First-principles data

Crystal  Space group  Functional  Highest infrared-active longitudinal optical mode frequency [cm⁻¹]
ordered Ga0.25Al0.75As  No. 215  r2SCAN  395